DFT results

formula & space group & experimental value & theory & computed electronic band gap [eV] \\
\hline
MnAl31O48 & No. 1 & - & DFT-HSE06 & 2.86 \\
FeB-type ZrGe & - & band gap = 0 eV (metallic, no gap) & DFT (LDA) & 0.00 \\